{"compound": "MoAsI", "space_group": "Pnma", "system": "-1% biaxial strain in the (001) plane", "method": "PBE+D3(BJ)", "largest As–ligand distance in the first coordination shell [Å]": 2.931, "strain along the (001) plane normal [%]": 0.520}
{"compound": "In4PAs3", "space_group": "Cmm2", "system": "+3.6% biaxial strain in the (100) plane", "method": "GGA-PBE", "largest As–ligand distance in the first coordination shell [Å]": 2.745, "strain along the (100) plane normal [%]": -2.111}
{"compound": "In2AlAs2Sb", "space_group": "Imm2", "system": "-1% uniaxial strain parallel to [001]", "method": "LDA", "largest As–ligand distance in the first coordination shell [Å]": 2.626, "average transverse strain [%]": 0.351}
{"compound": "Ga3N2As", "space_group": "Imm2", "method": "GGA-PBE", "largest As–ligand distance in the first coordination shell [Å]": 2.430}
{"compound": "ordered TaAs0.5P0.5", "space_group": "Imm2", "system": "+0.75% uniaxial strain parallel to [100]", "method": "GGA-PBE", "largest As–ligand distance in the first coordination shell [Å]": 2.624, "average transverse strain [%]": -0.236}
{"compound": "As4S4TeSe", "space_group": "Imm2", "system": "-1.5% uniaxial strain along [100]", "method": "r2SCAN+D3(BJ)", "largest As–ligand distance in the first coordination shell [Å]": 2.485, "average transverse strain [%]": 0.016}
{"compound": "Ga2BAs3", "space_group": "Imm2", "system": "-3% biaxial strain in the (010) plane", "method": "GGA-PBE", "largest As–ligand distance in the first coordination shell [Å]": 2.467, "strain along the (010) plane normal [%]": 1.609}
{"compound": "LaAsTe3", "space_group": "P21/m", "system": "+3% uniaxial strain along [100]", "method": "GGA-PBE", "largest As–ligand distance in the first coordination shell [Å]": 2.674, "average transverse strain [%]": -0.546}
{"compound": "In8P5As3", "space_group": "Pm", "system": "+2.4% uniaxial strain along [100]", "method": "GGA-PBE", "largest As–ligand distance in the first coordination shell [Å]": 2.701, "average transverse strain [%]": -0.425}
{"compound": "copper pyroarsenate", "space_group": "C2", "system": "+1% biaxial strain parallel to (100)", "method": "GGA-PBE", "remark": "not the ground state", "largest As–ligand distance in the first coordination shell [Å]": 1.768, "strain along the (100) plane normal [%]": -0.562}
{"compound": "AlB5As6", "space_group": "Amm2", "system": "at 1 GPa", "method": "PBE+D3(BJ)", "largest As–ligand distance in the first coordination shell [Å]": 2.033, "dilatation ΔV/V [%]": -3.508}
{"compound": "In2GaAs2Sb", "space_group": "Imm2", "system": "+0.75% biaxial strain parallel to (001)", "method": "GGA-PBE", "largest As–ligand distance in the first coordination shell [Å]": 2.694, "strain along the (001) plane normal [%]": -0.735}
{"compound": "GaB3N2As2", "space_group": "Pmm2", "system": "at 6 GPa", "method": "rVV10", "largest As–ligand distance in the first coordination shell [Å]": 2.149, "dilatation ΔV/V [%]": -11.44}
{"compound": "ordered Na0.5Li0.5AsSe2", "space_group": "Cm", "system": "+1% uniaxial strain parallel to [010]", "method": "GGA-PBEsol", "largest As–ligand distance in the first coordination shell [Å]": 2.822, "average transverse strain [%]": -0.243}
{"compound": "AsSI", "space_group": "Pnma", "system": "+2% biaxial strain in the (001) plane", "method": "r2SCAN+D3(BJ)", "largest As–ligand distance in the first coordination shell [Å]": 2.573, "strain along the (001) plane normal [%]": -1.262}
{"compound": "In2GaPAs2", "space_group": "Imm2", "method": "GGA-PBE", "largest As–ligand distance in the first coordination shell [Å]": 2.651}
{"compound": "BaZn2As2", "space_group": "Pnma", "system": "+1.5% uniaxial strain parallel to [100]", "method": "LDA", "largest As–ligand distance in the first coordination shell [Å]": 2.564, "average transverse strain [%]": -0.424}
{"compound": "ordered In0.75Ga0.25Sb0.25As0.75", "space_group": "Pmm2", "system": "+2% biaxial strain parallel to (001)", "method": "r²SCAN", "largest As–ligand distance in the first coordination shell [Å]": 2.670, "strain along the (001) plane normal [%]": -2.121}
{"compound": "ordered In0.2Ga0.8As0.5Sb0.5", "space_group": "Cm", "system": "-2% biaxial strain parallel to (001)", "method": "GGA-PBEsol", "largest As–ligand distance in the first coordination shell [Å]": 2.606, "strain along the (001) plane normal [%]": 1.462}
{"compound": "InGaAsBi", "space_group": "Pmm2", "system": "+2.4% biaxial strain in the (100) plane", "method": "GGA-PBE", "largest As–ligand distance in the first coordination shell [Å]": 2.745, "strain along the (100) plane normal [%]": -2.257}
{"compound": "NaScMn4As4", "space_group": "C2/m", "system": "+1% biaxial strain parallel to (010)", "method": "GGA-PBEsol", "largest As–ligand distance in the first coordination shell [Å]": 3.012, "strain along the (010) plane normal [%]": -1.138}
{"compound": "Cr2VAs2I2", "space_group": "C2/m", "system": "+2% biaxial strain parallel to (001)", "method": "GGA-PBEsol", "largest As–ligand distance in the first coordination shell [Å]": 2.517, "strain along the (001) plane normal [%]": -2.338}
{"compound": "ordered AlP0.25As0.75", "space_group": "Pmm2", "system": "+3% biaxial strain parallel to (001)", "method": "GGA-PBEsol", "largest As–ligand distance in the first coordination shell [Å]": 2.492, "strain along the (001) plane normal [%]": -3.200}
{"compound": "TlInAsBr", "space_group": "Fmmm", "system": "-1% biaxial strain parallel to (100)", "method": "GGA-PBEsol", "largest As–ligand distance in the first coordination shell [Å]": 2.651, "strain along the (100) plane normal [%]": 0.676}
{"compound": "ordered In0.6Ga0.4P0.6As0.4", "space_group": "Imm2", "system": "+0.75% biaxial strain parallel to (010)", "method": "LDA", "largest As–ligand distance in the first coordination shell [Å]": 2.589, "strain along the (010) plane normal [%]": -0.484}
{"compound": "lithium manganese arsenate", "space_group": "Pnma", "method": "GGA-PBE", "remark": "not the ground state", "largest As–ligand distance in the first coordination shell [Å]": 1.733}
{"compound": "Sb2AsPO10", "space_group": "C2", "system": "+1.5% uniaxial strain parallel to [001]", "method": "GGA-PBE", "largest As–ligand distance in the first coordination shell [Å]": 1.721, "average transverse strain [%]": -0.111}
{"compound": "Ca3Zn4As4", "space_group": "Immm", "system": "at 2.5 GPa", "method": "GGA-PBEsol", "largest As–ligand distance in the first coordination shell [Å]": 2.977, "dilatation ΔV/V [%]": -3.586}
{"compound": "Ga2AlPAs2", "space_group": "C2", "system": "+0.75% biaxial strain parallel to (001)", "method": "GGA-PBEsol", "largest As–ligand distance in the first coordination shell [Å]": 2.460, "strain along the (001) plane normal [%]": -0.711}
{"compound": "zinc pyroarsenate", "space_group": "C2/m", "system": "+2.4% biaxial strain parallel to (010)", "method": "GGA-PBE", "largest As–ligand distance in the first coordination shell [Å]": 1.754, "strain along the (010) plane normal [%]": -2.508}
{"compound": "MnP-type FeAs", "space_group": "Pnma", "method": "GGA-PBE", "largest As–ligand distance in the first coordination shell [Å]": 2.495}
{"compound": "rammelsbergite (nickel diarsenide)", "space_group": "Pnnm", "system": "+0.8% biaxial strain parallel to (001)", "method": "r²SCAN", "largest As–ligand distance in the first coordination shell [Å]": 2.463, "strain along the (001) plane normal [%]": -0.731}